Calculated properties

* AlN, Sr<sub>Al</sub> center, charge 0, spin 1/2, about Cs symmetry, nucleus: Al with 4 N at 1.87 to 1.90 Å, 4.48 Å from the atom with the most spin, mean of 2 alike: r²SCAN on HSE06 geometries quadrupole coupling eQVzz/h of ²⁷Al -2.68 MHz, net spin on the atom (in its Voronoi cell) 0.005 electrons
* α-Al<sub>2</sub>O<sub>3</sub>, Cr<sub>Al</sub> center, charge -2, spin 5/2, about C3 symmetry, nucleus: Al with 6 O at 1.83 to 1.99 Å, 3.24 Å from the atom with the most spin, mean of 3 alike: HSE06 hybrid DFT quadrupole coupling eQVzz/h of ²⁷Al -7.40 MHz, field-gradient asymmetry η 0.16, net spin on the atom (in its Voronoi cell) 0.003 electrons, net s spin on the atom (in its PAW sphere) 0.001 electrons, net p spin on the atom (in its PAW sphere) 0.001 electrons, net d spin on the atom (in its PAW sphere) 0.001 electrons